Within r²SCAN, Ti4GaC3 in P63/mmc is found to have a Wulff shape elongation of 1.15, a flatness of the crystal's equilibrium form of 1, a percentage area of the main crystallographic form in the equilibrium habit of 43 %, a weighted surface energy of the Wulff shape of 2.27 J/m^2, a formation energy of a 5 nm nanoparticle of -0.717 eV atom⁻¹ and a Wadell sphericity of the Wulff polyhedron of 0.90.
Hg3Se2S in Cc was studied in r2SCAN+rVV10, where its Wulff shape elongation equals 1.01, its flatness of the crystal's equilibrium form equals 1.049, its percentage area of the main crystallographic form in the equilibrium habit equals 30 %, its weighted surface energy of the Wulff shape equals 0.33 J/m^2, its formation energy of a 5 nm nanoparticle equals -0.143 eV atom⁻¹ and its Wadell sphericity of the Wulff polyhedron equals 0.92.
Pr2Pt4Zn3 in Cmce was studied in r2SCAN+rVV10, where its Wulff shape elongation equals 1.01, its flatness of the crystal's equilibrium form equals 1.08, its percentage area of the main crystallographic form in the equilibrium habit equals 28 %, its weighted surface energy of the Wulff shape equals 1.53 J/m^2, its formation energy of a 5 nm nanoparticle equals -0.680 eV atom⁻¹ and its Wadell sphericity of the Wulff polyhedron equals 0.97.
Within r2SCAN+rVV10, LiCa4Ni in C2/c is found to have a Wulff shape elongation of 1.24, a flatness of the crystal's equilibrium form of 1.072, a percentage area of the main crystallographic form in the equilibrium habit of 40 %, a weighted surface energy of the Wulff shape of 0.51 J/m^2, a formation energy of a 5 nm nanoparticle of 0.156 eV atom⁻¹ and a Wadell sphericity of the Wulff polyhedron of 0.93.